4H-SiC (P63mc), Be incorporated on the C sublattice, 4H polytype, charge +4, on the C site with 4 Si at 1.89 Å, atom: C with 1 Be at 1.83 Å and 4 Si at 1.86 to 2.00 Å, 1.8 Å from the defect; PBEsol ΔSCF on r²SCAN geometries (remark: such values missed their lab check); ΔEB(C 1s) relative to the same site in the perfect lattice: 2.35 eV; ΔEB(C 1s) relative to the perfect-crystal C site average: 2.33 eV
bond-breaking step RuOF4* → RuF4* + O* on oxygen-precovered ruthenium (0001), 9.8 O nm⁻², 1.02 nm² cell; harmonic transition-state theory on rev-vdW-DF2 (remark: this method missed its lab check on clean surfaces' barriers; the layer rearranges into a higher form than its reference, and a lower one may exist; may be too fast, as any rise to the separated fragments isn't counted); log10(k1/s⁻¹), forward step, T = 200 °C: 7.9; log10(k1/s⁻¹), forward step, T = 300 °C: 8.7; log10(k1/s⁻¹), forward step, T = 400 °C: 9.3
H-decorated V_N near the interface between Si3N4 and the polar Al0.25Ga0.75N surfaces, 1.4 Å into the amorphous Si3N4 from interface 2, the N face, (000-1), of Al0.25Ga0.75N against Si3N4; r²SCAN (remark: one site in one model; one charge is only metastable; the passivant doesn't stay bonded at the defect; its depth differs with its charge; the same calculation in HSE06 missed its lab check); ε(+2/+1) − E_VBM, Al0.25Ga0.75N: 4.31 eV
additional Mg atom in BPSG containing three B and two P atoms for every 14 Si atoms, mean over cells' lowest sites; DD-PBE0 on r²SCAN geometries (remark: not checked against measurements; the glass is a bond-switching model); transition level (+2/0) above Ev: 5.47 eV